Simulation summary

r2SCAN+rVV10 predicts that the reaction Mo(CO)6 → Mo(CO)5* + CO* at a full inhibitor layer of aniline (bound by aniline → C6H6N* + ½ H2; 4.5 per nm²) on bare TiN(100) slab (1.78 nm² cell) (remark: not checked against measurements; from a constrained structure, not a true saddle; the inhibitors move aside, over an unknown barrier) has a transition-state energy relative to the separated reactants of 3.76 eV, a surface reaction barrier starting from the adsorbed state of 4.09 eV and a ΔE$_{TS}$, inhibited minus uninhibited surface, each at its best site of 4.85 eV. rev-vdW-DF2//r2SCAN+rVV10 gives the reaction Hf(OtBu)4 → Hf(OtBu)3* + OtBu* (Hf(OtBu)4 = tetrakis(tert-butoxo)hafnium) at a full inhibitor layer of butanethiol (bound by BuSH → C4H9S* + ½ H2; 6.1 per nm²), less one molecule per cell, on bare (110) face of tungsten (1.48 nm² cell) (remark: not checked against measurements; a surface atom is drawn up, over an unknown barrier; from a constrained structure, not a true saddle; the reference layer relaxed to a lower form) a transition-state energy relative to the separated reactants of 6.10 eV, a surface reaction barrier starting from the adsorbed state of 6.97 eV and a ΔE$_{TS}$, inhibited minus uninhibited surface, each at its best site of 8.33 eV. HSE06-D3(BJ)//r2SCAN+rVV10 predicts that the reaction [C7H17NO2Si]H* + Hf(NMe2)4 → [C7H17NO2Si]Hf(NMe2)3* + HNMe2 (Hf(NMe2)4 = tetrakis(dimethylamido)hafnium) at a full inhibitor layer of (3-aminopropyl)triethoxysilane (bound by APTES + H* → SiC7H18NO2* + C2H6O; 1.7 per nm²) on amorphous HfO$_{2}$ with 6.7 OH per 100 Å² of surface (1.19 nm² cell) (remark: not checked against measurements; one patch of a glass that a learned potential made) has a transition-state energy relative to the separated reactants of -0.11 eV, a surface reaction barrier starting from the adsorbed state of 0.85 eV, a reaction energy to the adsorbed products, relative to the separated reactants of -0.73 eV and a reaction energy between isolated reactants and isolated products of -0.34 eV. RPBE//r2SCAN+rVV10 gives the reaction C4H7O2* + H2O → nPrCOOH + OH* at a full inhibitor layer of butanoic acid (bound by nPrCOOH → C4H7O2* + ½ H2; 6.3 per nm²) on bare (0001) face of ruthenium (1.57 nm² cell) (remark: r2SCAN+rVV10 missed its lab check on layers' densities and losses; the saddle may be that of another motion) a transition-state energy relative to the separated reactants of 1.26 eV. rev-vdW-DF2//r2SCAN+rVV10 gives the reaction [C2H4S2]H* + HfCl4 → [C2H4S2]HfCl3* + HCl at a full inhibitor layer of 1,2-ethanedithiol (bound by ethanedithiol → C2H5S2* + ½ H2; 6.1 per nm²), less one molecule per cell, on bare Cu(111) (1.48 nm² cell) (remark: not checked against measurements; from a constrained structure, not a true saddle; the products lie above the transition state; the reference layer relaxed to a lower form) a transition-state energy relative to the separated reactants of -0.19 eV. ωB97M-V//r2SCAN+rVV10 with a CCSD(T) cluster correction gives the reaction O-H* + Si(nBu)(OH)3 → O-Si(nBu)(OH)2* + H2O (Si(nBu)(OH)3 = butyltrihydroxysilane) on SiOCH, modeled as methylated amorphous SiO$_{2}$ with 2.8 Si-CH$_{3}$ and 1.4 OH per nm² (1.45 nm² cell) (remark: r2SCAN+rVV10 missed its lab check on barriers; one patch of a glass that a learned potential made; the slab may have a lower form) a transition-state energy relative to the separated reactants of 0.32 eV.